First-principles data

aluminum substituting for hafnium near the interface of amorphous HfO2 on amorphous InGaZn4O7, layer: amorphous HfO2, distance from interface 1: 1.0 Å, bonded atoms: 5 O; hybrid DFT (HSE06) (remark: one site in one model; a metastable level; involves a charge at which the stack's own anions bond to each other; not converged with the cell's size; this method missed its lab check); ε(+1/0) − E_VBM, a-InGaZn4O7: 1.78 eV; CTL (+1/0) depth below the a-InGaZn4O7 CBM: 0.69 eV; ε(+1/0) − E_VBM, a-HfO2: 1.51 eV; CTL (+1/0) depth below the a-HfO2 CBM: 4.04 eV